Cu2SnCl6 [R-3], sheet, 1 layer by r2SCAN+rVV10 → average electron effective mass 0.55 m_e
PdTl2Br5Cl [I4mm] by GGA-PBEsol (remark: doubtful: the gap is so narrow that the bands may be inverted) → average electron effective mass 0.33 m_e
GaAl2As2Sb [Imm2] by r²SCAN (remark: doubtful) → average electron effective mass 0.36 m_e
Mg4ZnSe5 [R3m] by LDA → average electron effective mass 0.16 m_e
K2PtI3Br [Amm2] by GGA-PBEsol → average electron effective mass 0.55 m_e
CsLi2Sb [Pmmn] by GGA-PBEsol → average electron effective mass 0.24 m_e
La2GeI2 [P-3m1], nanosheet, 1 ML by HSE06+D3(BJ) → average electron effective mass 0.27 m_e
In2Ga4Te3Se3 [Cm] by LDA → average electron effective mass 0.16 m_e
RbKSrCr2O8 [R3m] by HSE → average electron effective mass 2.61 m_e
ZrP2O6F2 [P-3m1] by r2SCAN-L (remark: doubtful) → average electron effective mass 1.18 m_e
MgZn3W4O16 [C2] by GGA-PBEsol → average electron effective mass 1.56 m_e
HfTi3Ni4Si4 [P-43m] by GGA-PBEsol → average electron effective mass 0.77 m_e